When orthorhombic Pt5Ta (space group Cmmm) is calculated with DFT-PBEsol, the softest optical mode frequency at q = 0 (negative if unstable) is 96.16 cm^-1.

We ran DFT (r2SCAN) on 1T-PdSe2 (space group P-3m1) and found that its softest optical mode frequency at q = 0 (negative if unstable) is 133.8 cm^-1.

When rhombohedral HfY2MgO6 (space group R-3) (using the MgLa2HfO6 cell parameters) is calculated with r2SCAN-L, the calculated min. direct gap is 4.426 eV.

We ran HSE06+D3(BJ) on WSeTe (space group C2/m) (-2% biaxial strain in the (100) plane) and found that its calculated E_gap is 0.00 eV.